Calculated properties

r2SCAN+rVV10 gives atomic S adsorbed on Ru(0001), with a quarter layer of O in hcp hollows (2×2) (adsorbate surface density 0.99 × 10¹⁸ m⁻²) a Q_Bader(adsorbate), net of -0.39 e, a Δφ upon adsorption of 0.02 eV and an absolute Hirshfeld spin moment of the adsorbate of 0.00 Bohr magnetons.
rev-vdW-DF2 gives NH2 adsorbed on Mo(110) precovered with 2.3 (Cp) per nm² (1.75 nm² cell) an adsorbate net charge from Bader charge analysis of -0.53 e, a work function shift upon adsorption of -0.02 eV and a largest harmonic frequency of the adsorbed species of 3422 1/cm.